Simulation summary

| compound | symmetry | system | theory | remark | result |
|---|---|---|---|---|---|
| Zn8S5Te3 | Cm | neutral Te vacancy (site 2 of 3), 32-atom cell, from the pure elements | PET-MAD-S 1.6 (machine-learned potential) | - | formation energy E_f 2.67 eV |
| (001)-oriented Ge1 Te2 surface | #15 | 11.5 Å thick film | r²SCAN | - | valence band maximum below the vacuum level 5.57 eV |
| (100)-oriented Hf2 Se3 surface | #11 | 12.7 Å thick film | r²SCAN | - | calculated energy band gap 0.00 eV |
| Al2 Lu6 N1 | #225 | - | r²SCAN | - | formation energy -0.64 eV/atom |
| melilite-type Sr2ZnGe2OS6 | - | - | PBEsol | - | isotropic shear modulus μ (Hill approximation) 24.34 GPa; Young's modulus E in the Hill approximation 62.62 GPa; elastic modulus C11 85.39 GPa; elastic modulus C12 39.37 GPa; elastic modulus C13 27.06 GPa; elastic modulus C33 83.34 GPa |
| As1 Fe3 | #221 | - | r2SCAN+rVV10 | doubtful | ν_VRH 0.313 |
| (100)-oriented Cu5 Pd2 Rh1 surface | #139 | 3.8 Å thick film | LDA | - | D(E) averaged from about 0.2 eV below to about 0.2 eV above E_F 0.783 states/eV per atom |
| Al2 As3 B3 Sb2 | #5 | Sn_Al (site 2 of 2), 1 of 10 replaced | LDA | - | D(E) averaged from about 0.4 eV below to about 0.4 eV above E_F 0.202 states/eV per atom |
| (11-20)-oriented Au1 Cl1 Cs1 Rb1 surface | #160 | 12.0 Å thick film | r2SCAN+D3(BJ) | - | CBM depth below vacuum 1.57 eV |
| Hf1 P2 Y1 | - | slab model of the (11-20) surface, approximately 8 Å thick, indexed in the unit cell of the ordered structure | r²SCAN | - | D(E) averaged from about 0.2 eV below to about 0.2 eV above E_F 0.391 states/eV per atom |
| MnAu2Al | P63/mmc | neutral Al vacancy, 32-atom cell, from the pure elements | r²SCAN | doubtful | formation energy E_f 1.49 eV |
| (110)-oriented As2 In3 Sb1 surface | #36 | 8.6 Å thick film | HISS | - | CBM depth below vacuum 3.71 eV |